Calculations on the (110) surface plane of Ga₅As₃Te₃ in Cm, monoclinic with DFT-r2SCAN (remark: may be polar) yield a surface energy of 0.56 J m⁻².
Calculations on FeTb₂C₄ in Ibam, orthorhombic with r2SCAN+rVV10 yield a V/N of 12.9 Å3/atom.
With DFT-r2SCAN, we obtain for Rh₃Ru₂FeTi₂B₂ in Pbam, orthorhombic (remark: the magnetic order is undecided) a largest atomic magnetic moment of 3.39 μB, a magnetization of 0.42 T, a magnitude of the spin polarisation of the Fermi-level density of states of 33 % and an energy advantage of parallel spin alignment over the best alternative arrangement of 3 meV per magnetic atom. Measurements on Rh3Ru2FeTi2B2 (P4/mbm) find a saturation moment per atom of 0.22 μB (5 K, at 7 T).
Calculations on Mg₃K₂SiP₄ in Ccce, orthorhombic (spin-unpolarized) with DFT-HSE06 yield a V/N of 24.6 Å3/atom.
Calculations on the (301) surface plane of Au₅Cu₄ in I4/mmm, tetragonal with DFT-r2SCAN yield a surface energy of 1.07 J m⁻².
Calculations on Mn2FeCo in F-43m with DFT-r2SCAN yield a V/N of 12.6 Å3/atom.
With RPA on RPBE's orbitals, for r2SCAN's lowest face, we obtain for antifluorite Rb2O in Fm-3m a RPA surface energy of 0.25 J m⁻².
Calculations on the (211) surface of Sr4Sb2Te in I-42d with DFT-r2SCAN (remark: perhaps lowered by a distortion) yield a surface energy of 0.61 J m⁻².
Calculations on Rh₃Ni₂ in C2/m, monoclinic with DFT-r2SCAN yield an incompressibility of 225 GPa.
Calculations on zinc blende beryllium polonide with r2SCAN+rVV10 yield a net magnetization of 0.00 μB/atom.
With r2SCANh, we obtain for Zn₁₆Si₈O₃₁Te in P1, triclinic an E_f of -2.17 eV/atom.
Calculations on InHgAsSe in R3m, rhombohedral with r2SCAN+rVV10 yield an elongation of the equilibrium morphology of 1.09, a flatness of the Wulff construction of 1, a relative area of the most exposed facet family in the Wulff construction of 52 %, a mean specific surface energy of the Wulff polyhedron of 0.499 J m⁻², a formation energy at a particle size of 5 nm of -0.202 eV/atom and a Wulff crystal sphericity of 0.91.
With DFT-r2SCAN, we obtain for the (001) surface plane of NbTmSi in P4/nmm, tetragonal a surface energy of 1.07 J m⁻².
With DFT-r2SCAN, we obtain for Al₃Au₈La₃ in C2/m, monoclinic an E_f of -0.79 eV/atom.
Calculations on KSb₂Se₄ in P-1, triclinic with r2SCAN+rVV10 yield a V/N of 29.1 Å3/atom.
With DFT-r2SCAN, we obtain for the He interstitial in palladium(II) metaarsenate in P-31m, trigonal an interstitial helium binding energy of -1.15 eV, a change in cell volume induced by one extra helium atom of 5.2 Å³ and a change in total magnetization of the cell upon insertion of one He atom of 0.00 μB.
With r2SCAN+rVV10, we obtain for BiZr₃Te in P4/nmm, tetragonal a ρ of 7.94 g/cm³, a ΔE vs. competing phases of 142 meV/atom, a cohesive energy of the solid of 5.15 eV/atom and a density of states at the Fermi energy of 0.64 per eV per atom.
Calculations on Zr4AlC3 in P63/mmc with revTPSS yield a net magnetization of 0.00 μB/atom.
Calculations on the (121) surface of La3Mg4Sn4 in Immm with DFT-r2SCAN (remark: on (121), N next to La, H to La and Sn) yield a r2SCAN activation energy for dissociation of adsorbed NH₃ of 1.10 eV, a DFT-r2SCAN reaction barrier for NH₃ dissociation starting from the free molecule and clean surface of 0.12 eV, an adsorption energy ΔE_ads of NH₃ dissociated into neighboring fragments, calculated with r2SCAN of -0.99 eV and a r²SCAN transition state energy for dissociative chemisorption of NH₃ of 0.115 eV.
With DFT-r2SCAN, we obtain for Fe₃Zr₂Ge in P6₃/mmc, hexagonal a ρ of 7.76 g/cm³, a ΔE vs. competing phases of 39 meV/atom, a cohesive energy of the solid of 5.26 eV/atom and a density of states at the Fermi energy of 0.45 per eV per atom.
With DFT-r2SCAN, we obtain for Cd5OS4 in I-4 a modulus of rigidity of 17 GPa and a tensile modulus of 47 GPa.
Calculations on Be₂GeSiAs₄ in I-4, tetragonal with DFT-r2SCAN yield a modulus of rigidity of 61 GPa and a tensile modulus of 146 GPa.
Calculations on SnZr₁₅Lu₁₆O₅₆ in Cm, monoclinic with DFT-HSE06 yield a calculated band gap with SOC of 5.68 eV.
Calculations on the (001) surface plane of Ga₆Se₇ in P2₁/m, monoclinic with r2SCAN+rVV10 yield a surface energy of 0.20 J m⁻².
With r2SCAN0, we obtain for BaCdHf7O16 in R3 a net magnetization of 0.00 μB/atom.
Calculations on ordered ZnTe₀.₈Se₀.₂ in P3m1, trigonal with DFT-HSE06 yield a calculated energy gap of 1.51 eV.
With HSEsol, we obtain for Zr₇HfAg₃₂Se₃₂ in I-42m, tetragonal a calculated energy gap of 1.82 eV.
With r2SCAN+rVV10, we obtain for Zr3Ge in P42/n an incompressibility of 118 GPa.
With DFT-r2SCAN, we obtain for SmMgIn in P-62m an incompressibility of 56 GPa.
With r2SCAN+U+rVV10, we obtain for the (001) surface of CuAs2O6 in C2/m an ionization potential (IP) of 7.80 eV.
Calculations on Ti₁₅Hf₈AuO₄₈ in Cm, monoclinic with DFT-r2SCAN (remark: the magnetic order is undecided) yield a net magnetization of 0.01 μB/atom.
With r2SCAN+rVV10, we obtain for Lu₂GeTe in I4₁/amd, tetragonal an incompressibility of 69 GPa.